Computed values

- Ga2Se2S (Cc): r²SCAN volume 24.0 Å³/atom
- MnGeF6 (P21/c): r2SCAN+U volume 13.1 Å³/atom
- Ra3Y2Cu2PtO10 (C2/m): r2SCAN+U volume 14.9 Å³/atom
- PuBr2Cl2 (Cmmm): r2SCAN+rVV10 volume 31.4 Å³/atom
- RaCoO2Cl (Cmcm): r2SCAN+U volume 22.1 Å³/atom
- TlSr2MnCl8 (P2/m): r2SCAN+U+rVV10 volume 29.7 Å³/atom
- SrGaP (Pnma): r²SCAN volume 24.3 Å³/atom
- MgZrTi (P4/nmm): r²SCAN volume 20.9 Å³/atom
- GdHS (P-6m2): r²SCAN volume 15.7 Å³/atom
- SrLaAuSe2S (Cmcm): r2SCAN+rVV10 volume 25.6 Å³/atom
- Sr4GeTe5 (I4): r2SCAN+rVV10 volume 35.5 Å³/atom
- ScRuSb (Pnma): r²SCAN volume 19.1 Å³/atom
- TaNb12Sn3 (Pmmm): r²SCAN volume 18.6 Å³/atom
- Na2UNp2S6 (C2/m): r2SCAN+rVV10 volume 25.3 Å³/atom
- La2CeSi2 (P4/mbm): r²SCAN volume 27.6 Å³/atom
- MnGeO (Cm): r²SCAN volume 15.5 Å³/atom